DFT results

At the r²SCAN+rVV10 level, the etch step (*N)2(*NH)SiH + HF(g) + HF(g) → (*N)2SiHF···*NH2 + HF(g) (HF adding across the Si-N back bond (to *NH), with a second HF as the proton's relay) on β-Si3N4(0001) with surface Si-H and NH densities of 6.0 and 6.0 nm⁻² (1.50 nm² cell) shows a newly formed Si–F bond distance in the product state of 1.68 Å and a newly formed N–H bond distance in the product state of 1.02 Å.